H-terminated Si(111), reaction GeCl4(g) + H* → GeCl3* + HCl(g) (exchange with a surface group; the two bonds swap partners) at a surface Si atom, slab model with a 1.15 nm² lateral cell by r²SCAN+rVV10 → length of the newly formed Ge-Si bond in the product 2.42 angstrom